At the LDA level, La2LuScO6 (P21/c) (remark: doubtful: it includes the strain energy of another functional's geometry) shows an excess enthalpy over a mechanical mixture of Pnma LaLuO3 and Pnma LaScO3 of 6.133 meV atom⁻¹.